DFT results

[r²SCAN shifted to the HSE06 gap] trigonal Rb3KMo2O8 (space group #164): absorption threshold for vertical transitions at α = 1 μm⁻¹ = 6.21 eV, theoretical energy difference ΔE (absorption onset minus band gap) = 0.07 eV, absorption threshold for vertical transitions at α = 10 μm⁻¹ = 6.25 eV, 589 nm absorption coefficient due to k-conserving transitions = 0.00 per μm, ideal solar cell efficiency η (thickness L = 0.5 μm, direct absorption) = 0.0 %
[r²SCAN shifted to the HSE06 gap] calcium metagermanate wollastonite: absorption threshold for vertical transitions at α = 1 μm⁻¹ = 5.65 eV, theoretical energy difference ΔE (absorption onset minus band gap) = 0.23 eV, absorption threshold for vertical transitions at α = 10 μm⁻¹ = 6.43 eV, 589 nm absorption coefficient due to k-conserving transitions = 0.00 per μm, ideal solar cell efficiency η (thickness L = 0.5 μm, direct absorption) = 0.0 %
[r²SCAN+U shifted to the HSE06 gap] monoclinic V2OF5 (space group #5): absorption threshold for vertical transitions at α = 1 μm⁻¹ = 2.85 eV, theoretical energy difference ΔE (absorption onset minus band gap) = 0.09 eV, absorption threshold for vertical transitions at α = 10 μm⁻¹ = 3.19 eV, 589 nm absorption coefficient due to k-conserving transitions = 0.00 per μm, ideal solar cell efficiency η (thickness L = 0.5 μm, direct absorption) = 5.9 %
[r²SCAN+rVV10 shifted to the HSE06 gap] (ClF2)(BF4) (space group P21/c): absorption threshold for vertical transitions at α = 1 μm⁻¹ = 5.72 eV, theoretical energy difference ΔE (absorption onset minus band gap) = 0.07 eV, absorption threshold for vertical transitions at α = 10 μm⁻¹ = 6.11 eV, 589 nm absorption coefficient due to k-conserving transitions = 0.00 per μm, ideal solar cell efficiency η (thickness L = 0.5 μm, direct absorption) = 0.0 %
[r²SCAN+rVV10 shifted to the HSE06 gap] monoclinic LiSrIBr2 (space group #11): absorption threshold for vertical transitions at α = 1 μm⁻¹ = 5.43 eV, theoretical energy difference ΔE (absorption onset minus band gap) = 0.18 eV, absorption threshold for vertical transitions at α = 10 μm⁻¹ = 5.74 eV, 589 nm absorption coefficient due to k-conserving transitions = 0.00 per μm, ideal solar cell efficiency η (thickness L = 0.5 μm, direct absorption) = 0.0 %
[r²SCAN+rVV10 shifted to the HSE06 gap] triclinic C4H16B2N2 (space group #2): absorption threshold for vertical transitions at α = 1 μm⁻¹ = 7.31 eV, theoretical energy difference ΔE (absorption onset minus band gap) = 0.44 eV, absorption threshold for vertical transitions at α = 10 μm⁻¹ = 7.84 eV, 589 nm absorption coefficient due to k-conserving transitions = 0.00 per μm, ideal solar cell efficiency η (thickness L = 0.5 μm, direct absorption) = 0.0 %
[r²SCAN+rVV10 shifted to the HSE06 gap] monoclinic C7H6CdN4S2 (space group #14): absorption threshold for vertical transitions at α = 1 μm⁻¹ = 3.71 eV, theoretical energy difference ΔE (absorption onset minus band gap) = 0.04 eV, absorption threshold for vertical transitions at α = 10 μm⁻¹ = 3.98 eV, 589 nm absorption coefficient due to k-conserving transitions = 0.00 per μm, ideal solar cell efficiency η (thickness L = 0.5 μm, direct absorption) = 0.5 %
[r²SCAN shifted to the HSE06 gap] Na2OsO5 (space group Cc): absorption threshold for vertical transitions at α = 1 μm⁻¹ = 3.07 eV, theoretical energy difference ΔE (absorption onset minus band gap) = 0.19 eV, absorption threshold for vertical transitions at α = 10 μm⁻¹ = 3.81 eV, 589 nm absorption coefficient due to k-conserving transitions = 0.00 per μm, ideal solar cell efficiency η (thickness L = 0.5 μm, direct absorption) = 3.2 %
[r²SCAN+rVV10 shifted to the HSE06 gap] triclinic C17H13BrN4O2S (space group #2): absorption threshold for vertical transitions at α = 1 μm⁻¹ = 3.48 eV, theoretical energy difference ΔE (absorption onset minus band gap) = 0.01 eV, absorption threshold for vertical transitions at α = 10 μm⁻¹ = 3.51 eV, 589 nm absorption coefficient due to k-conserving transitions = 0.00 per μm, ideal solar cell efficiency η (thickness L = 0.5 μm, direct absorption) = 1.4 %
[r²SCAN shifted to the HSE06 gap] monoclinic Al4Si2O8(OH)F3 (space group #7): absorption threshold for vertical transitions at α = 1 μm⁻¹ = 8.38 eV, theoretical energy difference ΔE (absorption onset minus band gap) = 0.51 eV, absorption threshold for vertical transitions at α = 10 μm⁻¹ = 9.39 eV, 589 nm absorption coefficient due to k-conserving transitions = 0.00 per μm, ideal solar cell efficiency η (thickness L = 0.5 μm, direct absorption) = 0.0 %
[r²SCAN shifted to the HSE06 gap+SOC] rhombohedral Ca3PbCl8 (space group #166): absorption threshold for vertical transitions at α = 1 μm⁻¹ = 4.74 eV, theoretical energy difference ΔE (absorption onset minus band gap) = 0.28 eV, absorption threshold for vertical transitions at α = 10 μm⁻¹ = 4.74 eV, 589 nm absorption coefficient due to k-conserving transitions = 0.00 per μm, ideal solar cell efficiency η (thickness L = 0.5 μm, direct absorption) = 0.0 %
[r²SCAN+rVV10 shifted to the HSE06 gap] C22H36CdN6O10S4 (space group P-1): absorption threshold for vertical transitions at α = 1 μm⁻¹ = 3.75 eV, theoretical energy difference ΔE (absorption onset minus band gap) = 0.05 eV, absorption threshold for vertical transitions at α = 10 μm⁻¹ = 3.79 eV, 589 nm absorption coefficient due to k-conserving transitions = 0.00 per μm, ideal solar cell efficiency η (thickness L = 0.5 μm, direct absorption) = 0.4 %
[r²SCAN shifted to the HSE06 gap] tetragonal KSrAsO4·8H2O (space group #109): absorption threshold for vertical transitions at α = 1 μm⁻¹ = 7.06 eV, theoretical energy difference ΔE (absorption onset minus band gap) = 0.71 eV, absorption threshold for vertical transitions at α = 10 μm⁻¹ = 7.42 eV, 589 nm absorption coefficient due to k-conserving transitions = 0.00 per μm, ideal solar cell efficiency η (thickness L = 0.5 μm, direct absorption) = 0.0 %
[r²SCAN shifted to the HSE06 gap] orthorhombic NaPdGaO4 (space group #74): absorption threshold for vertical transitions at α = 1 μm⁻¹ = 3.26 eV, theoretical energy difference ΔE (absorption onset minus band gap) = 0.60 eV, absorption threshold for vertical transitions at α = 10 μm⁻¹ = 3.82 eV, 589 nm absorption coefficient due to k-conserving transitions = 0.00 per μm, ideal solar cell efficiency η (thickness L = 0.5 μm, direct absorption) = 2.0 %
[r²SCAN+rVV10 shifted to the HSE06 gap] monoclinic C4H10N10O8P2Zn3 (space group #15): absorption threshold for vertical transitions at α = 1 μm⁻¹ = 5.89 eV, theoretical energy difference ΔE (absorption onset minus band gap) = 0.36 eV, absorption threshold for vertical transitions at α = 10 μm⁻¹ = 5.96 eV, 589 nm absorption coefficient due to k-conserving transitions = 0.00 per μm, ideal solar cell efficiency η (thickness L = 0.5 μm, direct absorption) = 0.0 %
[r²SCAN+U shifted to the HSE06 gap] CsZnMnF6 (space group Imma): absorption threshold for vertical transitions at α = 1 μm⁻¹ = 3.68 eV, theoretical energy difference ΔE (absorption onset minus band gap) = 0.10 eV, absorption threshold for vertical transitions at α = 10 μm⁻¹ = 4.93 eV, 589 nm absorption coefficient due to k-conserving transitions = 0.00 per μm, ideal solar cell efficiency η (thickness L = 0.5 μm, direct absorption) = 0.5 %